Task: estimate the r2SCAN+rVV10 result for B14As3P11 (space group R3m, rhombohedral).
Answer: density 3.53 g/cm³, energy above competing phases 18 meV/atom and cohesive energy 5.27 eV/atom

Task: estimate the PBEsol result for Sc2CF (space group I4_1/amd, tetragonal).
Answer: net magnetic moment 0.0 μB per atom

Task: estimate the r2SCAN result for alpha-quartz SiO2 (space group P3121).
Answer: net magnetic moment 0.0 μB per atom

Task: estimate the r2SCAN result for Y4Si2PO8Cl (space group P2_1/m, monoclinic).
Answer: bulk modulus 96 GPa

Task: estimate the r2SCAN result for Mg2Ti2C (space group P-3m1, trigonal).
Answer: bulk modulus 84 GPa

Q: What does HSE06 give for LiTaO3 (space group Pnma, orthorhombic)?
A: The computed least direct gap is 4.16 eV, the computed band gap with spin-orbit coupling is 4.16 eV, the density is 7.57 g/cm³ and the energy above competing phases is 110 meV/atom.
In the lab, LiTaO3 (R3c) shows a smallest direct gap of 4.9 eV (298 K) and a band gap of 4.7 eV. In the lab, LiTaO3 (trigonal, R3c) shows a density of 7.45 g/cm³ (single crystal, 298 K).

Task: estimate the r2SCAN result for Mg2Ti3Pd17Au6 (space group R-3m, rhombohedral).
Answer: shear modulus 58 GPa and Young's modulus 156 GPa

Q: What does HSE06 give for TlTm3V4O16 (space group P-4m2, tetragonal) (remark: 4f levels left out)?
A: The computed band gap is 3.7 eV.

Task: estimate the HSE06 result for Ag3TaS4 (space group P-43m, cubic).
Answer: computed band gap 2.8 eV

Q: What does r2SCAN+U+rVV10 give for Cu5TaO6 (space group C2/m, monoclinic)?
A: The formation energy is -1.4 eV per atom.

Task: estimate the an estimate of Ce³⁺'s light (r2SCAN+U ΔSCF and a learned potential's force constants) result for BaSrCaH4Cl2 (space group I4mm, tetragonal).
Answer: estimated Stokes shift of Ce³⁺ 0.45 eV and estimated width of each of Ce³⁺'s two emission bands at 300 K 362 meV

Q: What does HSE06 give for Na2Sr(O2)2 (space group C2/m, monoclinic)?
A: The formation energy is -1.4 eV per atom.